{"formula": "Al in a dilute Cu–Al alloy at 600 °C", "xc": "PBEsol barriers and modes in the five-frequency model", "solute diffusion coefficient as log₁₀ D (D in cm²/s)": -13.62}
{"formula": "Ra3SbN", "sg": "Pm-3m, No. 221", "xc": "r²SCAN+rVV10", "formation energy from the elements [eV per atom]": -0.84}
{"formula": "KYb3Si5", "sg": "Cmcm", "xc": "r²SCAN+rVV10", "average volume per atom [A^3/atom]": 22.1}
{"formula": "beta-potassium silanide", "sg": "Pnma, No. 62", "xc": "hybrid DFT (HSE06)", "computed bandgap [eV]": 2.84}
{"formula": "LuIrGe2", "sg": "Immm, No. 71", "xc": "DFT (r2SCAN)", "magnetic moment per atom [μB/atom]": 0.00}
{"formula": "HfN/2.6 nm HfO2/0.4 nm SiO2 gate stack with 3 N in the O layer", "xc": "DFT-PBEsol", "ideal work of separation [J m⁻²]": 8.56}
{"formula": "ErCo2B2", "sg": "I4/mmm, No. 139", "xc": "DFT (r2SCAN)", "density [g/cm3]": 8.95, "ΔE vs. competing phases [meV atom⁻¹]": -39, "electronic density of states at the Fermi level N(E_F) [per eV per atom]": 0.30}
{"formula": "SnO containing 10^19.63 Na atoms/cm³, grown at 700 °C and anion richness 1 (0 = anion-poor, 1 = anion-rich)", "xc": "r²SCAN", "common logarithm of the number of holes per cubic centimeter": 19.65, "log₁₀(compensating charge density/cm⁻³)": 14.13, "log10 concentration at the solubility limit (at./cm³)": 20.13, "μ − μ_sat [eV]": -0.166}
{"formula": "aluminum antimonate (AlSbO4)", "sg": "Pnc2, No. 30", "xc": "r²SCAN+rVV10", "average volume per atom [A^3/atom]": 10.0}
{"formula": "Cu5In2Al3O10", "sg": "P-1, No. 2", "case": "gap: HSE06, wavelength: 589, thickness: 500", "xc": "r²SCAN with independent particles and HSE06's gap, at 589 nm", "refractive index at 589 nm (for photon energies below the direct gap)": 2.21, "birefringence Δn at 589 nm for a photon energy below the direct gap": 0.294}
{"formula": "hafnium selenite (Hf(SeO3)2)", "sg": "Pa-3, No. 205", "xc": "DFT (r2SCAN)", "computed bandgap [eV]": 5.00}
{"formula": "BaAcAg2", "sg": "P21/m, No. 11", "xc": "DFT (r2SCAN)", "magnetic moment per atom [μB/atom]": 0.00}
{"formula": "Rh2O3", "sg": "R-3c", "case": "interstitial H", "xc": "the study of a defect (r²SCAN, against HSE06's band edges)", "E_f(defect) at E_F = (E_V + E_C)/2 for the most favorable chemical potentials [eV]": 1.95, "ΔE_form(H_i, q = +1) at the VBM [eV]": 0.27}
{"formula": "CeTaC2", "sg": "Fd-3m", "xc": "DFT (r2SCAN)", "average volume per atom [A^3/atom]": 13.8}
{"formula": "H in Pd containing 100 ppm of vacancies at 25 °C", "xc": "DFT-PBE", "E_mig [eV]": 0.251, "binding energy to the trapping centre [eV]": 0.150}
{"formula": "scheelite-type KTcO4", "sg": "I41/a", "xc": "hybrid DFT (HSE06)", "computed lowest direct bandgap [eV]": 4.77}